According to DFT (r2SCAN), trigonal NiFeTe₂ (No. 164) has a formation energy of 0.00 eV per atom.
At the r2SCANh level, rhombohedral Ba₂LuBiO₆ (No. 148) shows a magnetic moment of 0.00 μB per atom.
According to r2SCAN+U, tetragonal CrTaO₄ (chromium(III) tantalate) (No. 109) has a spin polarisation of a current along its best direction of 0.0 %, a largest altermagnetic splitting of 0.00 eV, a mean altermagnetic splitting of 0.000 eV and a lead of the best altermagnetic order over the best other of -9.4 meV per magnetic atom.
At the DFT (r2SCAN) level, Ca4Bi2O (I4/mmm) shows a shear modulus of 34 GPa and a Young's modulus of 83 GPa.
At the r2SCAN+U level, orthorhombic Ca₂FeAlO₅ (C4AF) (No. 46) shows a largest atomic moment of 3.88 μB, a magnetisation of 0.00 T and a lead of parallel spins over the best other order of -222 meV per magnetic atom.
According to DFT (PBE), α-gallium(III) phosphate has a density of 3.35 g/cm³, an energy above competing phases of 12 meV/atom and a cohesive energy of 5.19 eV/atom. Measurements on it find a density of 3570 kg/m³, or 3.57 g/cm³.
According to r2SCAN+rVV10, vacancy-ordered double perovskite cesium hexabromozirconate (No. 225) has a formation energy of -1.93 eV per atom. Experimentally, it has a formation enthalpy of -1665 kJ/mol (298 K).
At the r2SCAN+U level, tetragonal Cs₂CoAuF₆ (No. 139) (remark: the magnetic order is undecided) shows a largest atomic moment of 2.51 μB, a magnetisation of 0.00 T and a lead of parallel spins over the best other order of -0.4 meV per magnetic atom.
At the hybrid DFT (HSE06) level, cubic MgTiF₆ (magnesium fluorotitanate) (No. 225) shows a volume of 14.2 Å³ per atom.
At the DFT (r2SCAN) level, BaCeO3 (Imma) shows a bulk modulus of 119 GPa.
According to DFT (r2SCAN), orthorhombic MgRh₂B₂ (No. 70) has a formation energy of -0.43 eV per atom.
According to DFT (r2SCAN), Na2MgAlF7 (Imma) has a density of 2.99 g/cm³, an energy above competing phases of -4 meV/atom and a cohesive energy of 4.82 eV/atom. In the lab, it shows a density of 2.948 g/cm³ (weberite, calculated from X-ray cell).